Simulation summary

According to hybrid DFT (HSE06), substitutional Te on the S site in potassium dithiomolybdate (C2/c) (1 in 8) (remark: doubtful: it includes the strain energy of another functional's geometry) has an energy of substitution of 0.99 eV.
According to DFT (PBEsol), substitutional P on the O site (next to 3 Mg and 1 Zn) in ordered Mg₀.₅Zn₀.₅O (Pmc2₁) (1 in 16) has an energy of substitution of 6.83 eV.
According to r2SCAN+D3(BJ), substitutional P on the C site in NaCN₄H₃O (Pmma) (1 in 4) has an energy of substitution of 1.93 eV.
According to SevenNet-l3i5 (machine-learned potential), Zr substituting for Ta (site 1 of 4) in Ta15W (Pm-3m) (1 in 30) has an energy of substitution of 0.44 eV.
According to DFT (PBEsol), O substituting for C (site 1 of 6) in TiHf4NbC6 (P3m1) (1 in 24) has an energy of substitution of -4.25 eV.
At the r2SCAN+rVV10 level, Ru substituting for Co in CoPdGe4 (R-3m) (1 in 4) shows an energy of substitution of -0.03 eV.
At the PET-OMat-S (machine-learned potential) level, substitutional Ru on the vanadium site in L12 VCo₃ (1 in 8) shows an energy of substitution of 1.57 eV.
According to r2SCAN+SOC, substitutional In on the Sc site (site 3 of 3) in N8 Sc5 Ti3 (R3̄m) (1 in 10) (remark: doubtful: it includes the strain energy of another functional's geometry) has an energy of substitution of 5.64 eV.